RPBE//rev-vdW-DF2 gives the dissociation step *SiCl$_2$CH$_3$ → *CH$_3$ + *SiCl$_2$ on the (100) facet of CoSi terminated by both Co and Si (remark: not checked against measurements) a ΔE of reaction with adsorbates at infinite separation of 0.58 eV.

rev-vdW-DF2 predicts that the reaction Co(EtCp)2* + O* → Co(cyclo[C(CHCH3)CHCHCHCH])(EtCp)* + OH* on Co(0001) (remark: this method puts whole depositions too far uphill) has a ΔE of reaction with adsorbates at infinite separation of -0.43 eV.

r2SCAN+rVV10//rev-vdW-DF2 predicts that the reaction Rh(acac)(CO)2* + O* → Rh(acac)(CO)* + CO2* on Rh(111) (acac: acetylacetonate) (remark: this method puts whole depositions too far uphill; the slab's lower magnetic state isn't used) has a ΔE of reaction with adsorbates at infinite separation of 1.02 eV.

optB88-vdW//r2SCAN+rVV10 predicts that the reaction Ru(tmm)(CO)3 → Ru(tmm)(CO)2* + CO (Ru(tmm)(CO)3 = tricarbonyl(trimethylenemethane)ruthenium) at a full inhibitor layer of benzenethiol (bound by PhSH + NH2* → C6H5S* + NH3; 3.4 per nm²), less one molecule per cell, on amorphous Si$_3$N$_4$ surface with 4.3 NH$_2$ nm⁻² and 4.3 NH nm⁻² (supercell area of 1.16 nm²) (remark: not checked against measurements; its edge-sharing tetrahedra may be unusually reactive; one patch of a glass that a learned potential made; the slab has a lower form) has an E(adsorbed products) − E(separated reactants) of 0.73 eV and an energy of the separated products relative to the separated reactants of 0.94 eV.

r2SCAN+rVV10//rev-vdW-DF2 predicts that C$_2$H$_5$(ads) → C$_2$H$_4$(ads) + H(ads) on the Ru(10$\bar{1}$5) surface (remark: not checked against measurements) has a ΔE of reaction with adsorbates at infinite separation of -0.58 eV.

RPBE//r2SCAN+rVV10 gives the reaction NH2* → NH* + H* (decomposition of an adsorbed fragment; the group's H moves to a surface Si atom that is two bonds from its site) at two neighbouring top atoms (Si-NH2 and bare Si) on otherwise H-saturated 4H-SiC(0001) (surface supercell of 0.98 nm²) (remark: not checked against measurements) a reaction energy ΔE of 1.06 eV.

RPBE//rev-vdW-DF2 gives the reaction Si(CH3)(N(C(CH3)(NCH(CH3)2))(CH(CH3)2))* → SiN(C(CH3)(NCH(CH3)2))(CH(CH3)2)* + CH3* on Cu(111) (remark: not checked against measurements) a ΔE of reaction with adsorbates at infinite separation of 0.54 eV.

r2SCAN+rVV10//rev-vdW-DF2 gives CHC(ads) → C2(ads) + H(ads) on the W(110) surface (remark: not checked against measurements) a ΔE of reaction with adsorbates at infinite separation of -0.28 eV.